Simulation summary

Calculations on the MoPd$_7$(100) surface (I4/mmm) (5.8 Å film) with HSE06 hybrid DFT (remark: doubtful: it includes the strain energy of another functional's geometry) yield an E$_{surf}$ of 1.8 J/m².